Calculations on the reaction Al(Me-amd)(CH3)* → Al(Me-amd)* + CH3* on Ru(0001) (Me-amd: N,N'-dimethylacetamidinate) with rev-vdW-DF2 (remark: this method puts whole depositions too far uphill) yield a ΔE$_{rxn}$ (species adsorbed separately) of 0.06 eV.